Calculated properties

When Fe2Rh4ZnGa (P4/mmm) is calculated with DFT (r2SCAN), the site-projected magnetic moment of Rh is 0.64 Bohr magnetons.